Sn2(AsO4)(PO4)(OH)2·2H2O (P-1), (01-2) surface by r2SCAN -> surface energy γ 0.61 J/m²
dinickel boride (Ni2B) (I4/mcm), (312)-oriented surface, non-spin-polarized by r2SCAN -> surface energy γ 2.53 J/m²